Simulation summary

Formula & Space group & Case & Functional & E$_{surf}$ [J m⁻²] \\
\hline
LiNiBO$_{3}$(0001) surface & P-6 & - & r2SCAN+U & 1.2 \\
MoSe7F48 & R-3 & (11-23) surface & r2SCAN+rVV10 & 0.1 \\